compound; space group; theory; result
hexagonal NaAs4O6At; #191; r2SCAN+rVV10; atomic volume 18.0 Å³ per atom
monoclinic BiTlRb2Br6; #14; r2SCAN+rVV10; formation energy -1.34 eV/atom
TaPdZn2; P4/mmm; DFT (r2SCAN); incompressibility 165 GPa
CoRuGaGe; F-43m; DFT (r2SCAN); "CIELAB lightness L* 76; CIELAB a* 1; CIELAB yellow-blue coordinate b* 1; CIELAB chroma C* 1"
Ta2WTe6; C2/m; r2SCAN+rVV10; "ħω_p (intraband, unscreened) 1.55 eV; minimum unscreened ħω_p over polarizations 1.13 eV; ħω of the lowest plasmon 18.89 eV; fraction of incident sunlight absorbed by an opaque specimen 60 %; visible light transmission (VLT) through a 10 nm film 34 %; spectral width of the hyperbolic regime 0.00 eV"
orthorhombic AlIr4Ti3; #51; DFT (r2SCAN); "reflectance at 450 nm 53 %; reflectance at 550 nm 53 %; reflectance at 633 nm 52 %; reflectance at 650 nm 51 %"
cubic Pd6BiO8; #225; DFT (r2SCAN); "shear modulus 40.8 GPa; tensile modulus 113 GPa; Poisson's ratio 0.38; density 7.23 g/cm³; hydrostatic bulk modulus 155 GPa; universal anisotropy 0.08"
orthorhombic Ca5BC4Cl3; #63; hybrid DFT (HSE06); theoretical energy band gap 1.43 eV
HfCl4; P2/c; hybrid DFT (HSE06); "theoretical minimum direct band gap 5.24 eV; theoretical fundamental gap including spin–orbit effects 5.17 eV; theoretical minimum direct band gap with spin-orbit coupling 5.22 eV"
Ba4SrS5; Immm; r2SCAN+rVV10; "m_e* (DOS) 0.99 m_e; conduction band effective density of states N_c at 300 K 2.5e+19 cm⁻³; CB1–CB2 separation 0.02 eV; valence-band hole effective mass 0.93 m_e; m_h* (DOS) 2.6 m_e; effective density of states in the valence band at 300 K 1.1e+20 cm⁻³"
hexagonal AlCuSm; #189; DFT (r2SCAN); "5d-projected electron count per Sm site in the occupied bands 2.3; occupied Sm 5d band center relative to the Fermi level -2.12 eV; 3d-projected electron count per Cu site in the occupied bands 9.7; occupied Cu 3d band center relative to the Fermi level -3.44 eV; 3p-projected electron count per Al site in the occupied bands 2.4; occupied Al 3p band center relative to the Fermi level -2.39 eV"
orthorhombic TaTi3; #44; DFT (r2SCAN); "shear modulus 39.3 GPa; tensile modulus 107 GPa; Poisson's ratio 0.36; density 7.67 g/cm³; hydrostatic bulk modulus 126 GPa; universal anisotropy 0.75"
monoclinic Ir2La6AsSe3; #12; r2SCAN+rVV10; avg. Im ε_inter for λ from 800 to 2500 nm 14
monoclinic Sn3Rh4Si; #6; DFT (r2SCAN); "imaginary part of the interband dielectric function at 0.5 eV 27; imaginary part of the interband dielectric function at 0.75 eV 14; imaginary part of the interband dielectric function at 1 eV 15; imaginary part of the interband dielectric function at 1.25 eV 24; imaginary part of the interband dielectric function at 1.5 eV 21; imaginary part of the interband dielectric function at 2 eV 17"
hexagonal AlCu3Nb2; #194; DFT (r2SCAN); "logarithmic volume derivative of the magnetic moment 0.20; hydrostatic bulk modulus 174 GPa"
BaMgPtAl; R3m; DFT (r2SCAN); "visible light transmission (VLT) through a 10 nm film 52 %; spectral width of the hyperbolic regime 0.07 eV; avg. Im ε_inter for λ from 800 to 2500 nm 22"